Simulation summary

tetragonal AgCoBa2N in P4/mmm, Cl on the N site (ClN), 1 in 6 by DFT-PBEsol → density of states N(E) averaged over approximately EF ± 0.4 eV 0.505 states/eV per atom
rhombohedral Zn5Hg2S6Te in R3m by DFT-r2SCAN → length of lattice vector a 3.979 angstrom, length of lattice vector c 69.05 angstrom
cubic ZnCu7 in Fm-3m by DFT (LDA) → density of states N(E) averaged over approximately EF ± 0.4 eV 0.284 states/eV per atom
tetragonal Ag2ScSb in P4/mmm, neutral Sb-on-Sc antisite (SbSc), 32-atom cell by DFT-r2SCAN → average displacement of first-nearest-neighbor atoms away from the defect site 0.055 angstrom, maximum host-atom displacement 0.063 angstrom
BaO3 in Aea2 by optB88-vdW → mean atomic volume 17.5 Å3/atom
orthorhombic CoTiGe in Pnma, Al on the Ge site (AlGe), 1 in 8 by DFT (LDA) (remark: doubtful: it includes the strain energy of another functional's geometry) → substitutional energy 0.81 eV
TlInF3 in C2/m by DFT-r2SCAN → length of lattice vector a 15.27 angstrom, b-axis lattice constant 4.338 angstrom, length of lattice vector c 5.752 angstrom, ρ_calc 6.752 g/cc, average nearest-neighbor distance ⟨dNN⟩ 2.228 angstrom, angle β between the conventional lattice vectors a and c 103.8 deg
ScPdIn5 in P4/mmm, Hf substituting for Sc, 1 in 4 by DFT-HSE06 → substitutional energy 1.11 eV
hexagonal SrHOI in P6_3mc, neutral native I interstitial (I_i), 32-atom cell by vdW-DF-C09 → total spin moment per cell 1 Bohr magnetons, largest on-site spin moment 0.363 Bohr magnetons
WSiC2 in R3m, (11-20) surface, 7.7 Å film by DFT-PBEsol → workfunction 4.71 eV
monoclinic CrLiBr4 in P2/m, atomically thin sheet, 1 layer by HISS → calculated band gap 2.91 eV
monoclinic Bi6AuPtNi2 in Pm by MACE-MPA-0 (machine-learned potential) → bulk modulus K 53 GPa
Ge3O4, (010)-oriented slab, about 12 Å thick, with Se for the outermost O by DFT-PBEsol → average nearest-neighbor distance ⟨dNN⟩ 1.982 angstrom, vertical height h between the lowest and highest atoms 12.86 angstrom, separation between a replacement atom and the closest atom in the rest of the thin film 2.414 angstrom
orthorhombic ZnRh4La2Ge3 in C222, Si on the Ge site (SiGe) (4-fold site), 1 in 9 by DFT-HSE06 → substitutional energy -0.30 eV
trigonal MnCr2 in P-3m1, (10-11) face, 9.9 Å film by DFT-r2SCAN → workfunction 3.98 eV
tetragonal AgHfGe2 in P4/nmm, (100) face, 3.8 Å film by rev-vdW-DF2 → density of states N(E) averaged over approximately EF ± 0.2 eV 0.641 states/eV per atom